Simulation summary

| compound | symmetry | case | functional | remark | result | measured |
|---|---|---|---|---|---|---|
| Pca2_1 HfO2:Si with 3.12% Si on the cation sublattice and 1.56% uncompensated O vacancies on the O sublattice | - | no applied stress, random alloy modelled by one Hf31SiO63 SQS, single-domain, axis convention: 1 the longest axis, 3 parallel to P on the fluorite-referenced branch | r2SCAN | not checked against measurements | elastic constant C44 91 GPa; elastic constant C55 83 GPa; elastic constant C66 119 GPa | - |
| wurtzite AlN doped with 16.7% Lu on the cation sites | - | (0001) thin film, in-plane biaxial strain +2%, one Al40Lu8N48 quasirandom supercell, homogeneous ferroelectric switching along the path through the planar h-BN-like configuration | PBEsol | the same calculation in r2SCAN+rVV10 missed its lab check; real films switch at far lower fields | ideal coercive field from the steepest point of the switching energy profile, forward 21.4 MV/cm; E_c,int from the path's maximum slope, backward direction 21.5 MV/cm | - |
| isolated neutral Li–Be atom pair | - | lowest-energy spin-unrestricted solution found | scalar-relativistic CCSD(T) | unlike r2SCAN's | number of excess majority-spin electrons at a distance of 0.1 Å 1; number of excess majority-spin electrons at a distance of 0.25 Å 1; number of excess majority-spin electrons at a distance of 0.3 Å 1; number of excess majority-spin electrons at a distance of 1.1 Å 1; number of excess majority-spin electrons at a distance of 1.2 Å 1 | - |
| 4H-SiC | - | Cr_Si center, lowest-energy configuration for each charge state | HSE06 | its two charges lie on unlike sites or axes; not checked against measurements | transition level ε(+1/0) measured from the VBM 0.05 eV; dε(+1/0)/dP, referenced to the VBM 12 meV/GPa; pressure coefficient of the depth of the (+1/0) charge transition level below the conduction band edge -9 meV/GPa | SiC (4H, P63mc): defect level below the conduction band 0.15 eV (for Cr, donor) |
| wurtzite ZnO | P63mc | Li on Zn's site, charge -1, no free-carrier scattering, averaged over directions | PBEsol (partly with r2SCAN force constants) + T-matrix and Boltzmann transport | the same calculation in r2SCAN missed its lab check on dopants that give free carriers; the defect's scattering is probably a little low | κ_ph (T = 300 K, n_def = 1 × 10¹⁷ cm⁻³) 46.4 W/mK; lattice thermal conductivity κ_L (300 K, 1e18 defects/cm³) 46.3 W/mK; lattice thermal conductivity (LTC) with 1 × 10^19 defects/cm^3 at T = 300 K 45.3 W/mK; phonon thermal conductivity at 300 K and a defect density of 1 × 10²⁰ cm⁻³ 38.2 W/mK; phonon thermal conductivity at 300 K and a defect density of 1 × 10²¹ cm⁻³ 19.5 W/mK | - |
| Cr-substituted AlN in the zinc blende structure, with a Cr cation site fraction of 4.17% | - | relaxed lattice parameters and positions (zero stress), one Al46Cr2N48 SQS, no configurational averaging | r2SCAN | not checked against measurements | relative energy with respect to the wurtzite phase 49.6 meV per formula unit | - |
| gaseous RuH(PF3)3⁻ | - | singlet, anion of: hydridotris(trifluorophosphine)ruthenium | ωB97X-D3(BJ) | - | widest P–Ru–P angle 124 deg | - |
| TiSi2O6 in non-crystalline form | - | one H2 molecule | rev-vdW-DF2 on r2SCAN+rVV10 geometries | not checked against measurements; a learned potential made the glass; in some cells counted from a lower form of the glass | energy barrier for diffusion along the easiest path through the glass (highest point minus lowest-energy site, median of 5 supercells) 0.56 eV | - |
| 3rd TS of Si-O scission in SiO2 wet etching (etchant H3PO4, water solvent, cluster model SiF3-OSi(OH)2F) | - | 3 further explicit waters, etchant at 1 mol/L, associative path; at this point: H transfer | ωB97M-V/SMD//B3LYP-D4 | - | bond order (Wiberg) of the Si–O linkage to the departing fragment 0.43; net atomic charge of the silicon centre from intrinsic atomic orbitals 1.97 e; leaving-oxygen IAO charge -0.91 e | - |
| the gas-phase dissociative ionization e⁻ + SiMe2F2 → SiMeF2⁺ + CH3 + 2 e⁻ | - | - | CCSD(T)//ωB97X-D3(BJ) | not checked against measurements | E_th (thermochemical, 0 K) 11.84 eV | - |
| one N atom replacing one O atom in amorphous In-Ga-Zn oxide (In:Ga:Zn atomic ratio 1:1:2) | - | oxygen site, original nearest neighbors: Zn 1.97 Å, In 2.12 Å, In 2.17 Å, In 2.30 Å | HSE06 | a learned potential made the glass; not checked against measurements, and a related check on crystals missed; one site in one model | reaction energy for filling the oxygen vacancy with ½N2 (charge state 0 → -1, Fermi level at the CBM, negative if favorable) 0.26 eV; reaction energy for filling the oxygen vacancy with ½N2 (charge state +2 → -1, Fermi level at the CBM, negative if favorable) 0.43 eV | - |
| Co(0001): BH2OC(CH3)(CHC(CH3)(O))* -> BHOC(CH3)(CHC(CH3)(O))* + H* | - | - | harmonic transition-state theory on optB88-vdW//rev-vdW-DF2 | the same calculation in rev-vdW-DF2 missed its lab check on barriers | lg(k_fwd/s⁻¹) at 200 °C 12.1; lg(k_fwd/s⁻¹) at 300 °C 12.4; lg(k_fwd/s⁻¹) at 400 °C 12.6; log10(k_rev/s⁻¹) at 300 °C, per site at unit coverages 9.7; base-10 logarithm of the reactive sticking coefficient at 300 °C 0.0 | - |
| amorphous In-Ga-Zn oxide (In:Ga:Zn = 4:2:3) | - | O atom (bonded to 3 In and 1 Ga at 1.92 to 2.30 Å), defect-free, quenched sample 4 | HSE06 on r2SCAN geometries | such values missed their lab check; a learned potential made the glass | electric quadrupole coupling constant C_Q of the O-17 nucleus 2.29 MHz | - |
| hydroxylated monoclinic ZrO2(-111), with 4.5 bridging OH per nm² | - | reaction O-H* + Hf(NMe2)4 → O-Hf(NMe2)3* + HNMe2 (Hf(NMe2)4 = tetrakis(dimethylamido)hafnium) at a full inhibitor layer of ethanol (bound by EtOH + OH* → C2H5O* + H2O; 4.5 per nm²), less one molecule per cell,, 1.33 nm² cell | rev-vdW-DF2//r2SCAN+rVV10 | not checked against measurements | transition-state level, with the zero of energy at the separated reactants -0.63 eV; E_a from the adsorbed state 0.11 eV; inhibitor-induced shift in transition-state energy (inhibited minus uninhibited surface, each at its best site) 1.25 eV; adsorbed-product state energy with respect to the isolated reactants -1.64 eV; ΔE_r for non-interacting reactants going to non-interacting products -1.05 eV | - |
| PH3 on the Si-terminated (111) surface of CoSi2 | - | - | RPBE//rev-vdW-DF2 | the same calculation in rev-vdW-DF2 missed its lab check | E_ads (negative if bound) -0.74 eV | - |
| beta-Si3N4 | P63/m | (V_Si–O_N) defect complex, charge -3, on the N site with 3 Si at 1.73 Å, atom: Si with 1 O at 1.63 Å and 3 N at 1.72 to 1.75 Å, 1.6 Å from the defect | r2SCAN ΔSCF | such values missed their lab check; the frozen core may make Si's shifts 10 to 20% too large | Si 2p XPS chemical shift relative to the defect-free host -0.94 eV; initial-state term of ΔE_B(Si 2p) (defective minus perfect crystal) -1.07 eV; core-hole screening component of the silicon 2p XPS chemical shift vs. the defect-free crystal 0.13 eV | - |
| the reaction N(CH3)2* → CH3NCH2* + H* on Al/Co-terminated CoAl(110) | - | - | harmonic transition-state theory on r2SCAN+rVV10//rev-vdW-DF2 | the same calculation in rev-vdW-DF2 missed its lab check on barriers; the slab's lower magnetic state isn't used | lg(k_fwd/s⁻¹) at 200 °C 11.1; lg(k_fwd/s⁻¹) at 300 °C 11.5; lg(k_fwd/s⁻¹) at 400 °C 11.8; log10(k_rev/s⁻¹) at 300 °C, per site at unit coverages 1.5 | - |
| one Hf atom on free-standing pristine monolayer 1T-SnS2 | - | - | rev-vdW-DF2 on r2SCAN+rVV10 geometries | the same calculation in r2SCAN+rVV10 missed its lab check; may not be converged | maximum binding energy over all sites, relative to the free atom (positive = bound) 9.23 eV; transition-state energy for penetration relative to the free atom -5.55 eV | - |
| gaseous MoF2(NH2)⁻ | - | triplet, anion of: amidodifluoromolybdenum | ωB97X-D3(BJ) | a ground state's spin is unsure | zero-point vibrational energy (ZPVE) 0.759 eV; min. harmonic vib. freq. 147 1/cm; maximum harmonic vibrational wavenumber 3630 1/cm | - |
| bare Ru(0001) | - | inhibitor layer of 1,3-dimethylimidazol-2-ylidene (bound by IMe → C5H7N2* + ½ H2), 1.57 nm² cell | rev-vdW-DF2//r2SCAN+rVV10 | r2SCAN+rVV10 missed its lab check on layers' densities and losses; its electronic state is in doubt | differential adsorption reaction energy per molecule, 3.8 → 4.4 molecules/nm² (negative = exothermic) 1.14 eV | - |
| a 3-atom Pd cluster on bare β-Mo2N(001) | - | lowest form found, unreacted with the surface | r2SCAN+rVV10 | this method missed its lab check; the slab's magnetism may be an artefact | energy gain per atom on clustering of isolated adatoms (positive if clustering is favorable) -0.17 eV; average binding energy per atom of the supported cluster, free-atom reference (positive = bound) 4.22 eV | - |
| gas-phase ion-pair dissociation e⁻ + WCl2(NH2) → WCl(NH2)⁺ + Cl⁻ + e⁻ | - | - | CCSD(T)//ωB97X-D3(BJ) | not checked against measurements | E_th (thermochemical, 0 K) 8.34 eV | - |
| gas-phase reaction V(NiPr2)4 → V(NHiPr)(NiPr2)3 + propene | - | - | ωB97M(2)//PBE0-D3(BJ) | not checked against measurements | one-step enthalpy of the transition state relative to the reactants at 298 K 296.7 kJ mol⁻¹ | - |
| IrF* dissociation to Ir* and F* on Ir(111) at a preadsorbed I coverage of 2.9 nm⁻² | - | A = 1.03 nm² | harmonic transition-state theory on optB88-vdW//rev-vdW-DF2 | the same calculation in rev-vdW-DF2 missed its lab check on clean surfaces' barriers | lg(k_fwd/s⁻¹) at 200 °C -0.2; lg(k_fwd/s⁻¹) at 300 °C 2.0; lg(k_fwd/s⁻¹) at 400 °C 3.6; log10(k_rev/s⁻¹) at 300 °C, per site at unit coverages 8.8 | - |
| Y5Ir3 | P63/mcm | after r2SCAN structural relaxation | r2SCAN + Boltzmann transport with a constant relaxation time | this method missed its lab check on Hall coefficients for a constant mean free path; the structure isn't fully relaxed; the mean Hall coefficient's sign depends on the scattering that is assumed | ordinary low-field Hall coefficient R_H for B ∥ a at 295 K (negative for electrons) 2.35 ×10⁻¹⁰ m³/C; low-field ordinary R_H (295 K, H ∥ c) -2.84 ×10⁻¹⁰ m³/C; orientationally averaged weak-field ordinary Hall coefficient at 295 K 0.618 ×10⁻¹⁰ m³/C | - |
| a-InGaZnO4 model prepared by cooling at 3 K/ps | - | O atom (neighbours Ga at 1.87 Å (which has 4 O), Ga at 1.91 Å (5 O), Zn at 2.15 Å (4 O), Zn at 2.24 Å (3 O); 3.17 Å from the defect) at an O vacancy (charge 0; the missing O was bonded to 1 Ga and 3 Zn; nearest metals Ga at 1.6 Å, Zn at 1.8 Å, Zn at 1.8 Å, Zn at 3.1 Å and Ga at 3.4 Å) | LAK on r2SCAN geometries | such values missed their lab check; a learned potential made the glass | electric quadrupole coupling constant C_Q of the O-17 nucleus 2.45 MHz; electric-field-gradient (EFG) asymmetry η 0.27 | - |
| O_i in a-In-Ga-O (In:Ga = 1:5) | - | charge -1, with O bonded to Ga at 1.90 Å, In at 2.12 Å | r2SCAN | a learned potential made the glass; a lower form of another sort isn't counted | Bader effective charge of that O -0.87 e | - |
| N on O's site in amorphous In-Ga-Zn oxide (In:Ga:Zn = 3:2:1) | - | at an O site originally bonded to Ga at 1.84 Å, In at 2.08 Å, In at 2.11 Å | HISS | a learned potential made the glass; not checked against measurements, and a related check on crystals missed; a single hole may be bound too weakly; one site in one model | donor ionization energy (+1/0) 1.08 eV; transition level ε(0/-1) measured down from the CBM 0.47 eV; transition level ε(+1/0) measured from the VBM 2.32 eV; acceptor ionization energy (0/-1) 2.93 eV | - |
| InP | - | S_P center, defects of charge +1, ignoring scattering from mobile carriers | HSE06 (partly with r2SCAN force constants) + T-matrix and Boltzmann transport | the same calculation in r2SCAN missed its lab check on dopants that give free carriers; the defect's scattering is probably a little low | κ_ph (T = 300 K, n_def = 1 × 10¹⁷ cm⁻³) 71.7 W/mK; lattice thermal conductivity κ_L (300 K, 1e18 defects/cm³) 71.3 W/mK; lattice thermal conductivity (LTC) with 1 × 10^19 defects/cm^3 at T = 300 K 67.9 W/mK; phonon thermal conductivity at 300 K and a defect density of 1 × 10²⁰ cm⁻³ 50.3 W/mK; phonon thermal conductivity at 300 K and a defect density of 1 × 10²¹ cm⁻³ 24.3 W/mK | - |
| YRu2Ge2 | I4/mmm | after r2SCAN structural relaxation | HSE06 | - | v_F (Fermi-surface average) 6.83 ×10⁵ m/s | - |
| substitutional W on the Ni site in amorphous Ni50Ta50 | - | site average | PBEsol on r2SCAN geometries | not checked against measurements; a learned potential made the glass; only 2 sites gave a value; sites were chosen for an easy hop of the host's atom | binding energy to a neighboring Ni vacancy (positive = attractive) 0.21 eV | - |
| hcp-Ru(0001)/bcc-Mo(110) interface | - | 3 small configurations sampled and the lowest in energy kept, lower crystal first, 2D unit cells matched 15:14, largest strain 1.4%, 11° between the crystals' close-packed rows, about 50% of each interface plane's atoms randomly swapped with the other's | LAK + Landauer transport | the same calculation in r2SCAN missed its lab check on sharp joins of pure metals; the mixing is imposed, and needn't be stable | specific resistance 0.959 fΩ m²; R̄ (incident from bottom Ru) 64.9 %; mean electron reflection probability for incidence from the upper Mo 48.2 %; Landauer G/A 0.5895 ×10¹⁵ S/m² | - |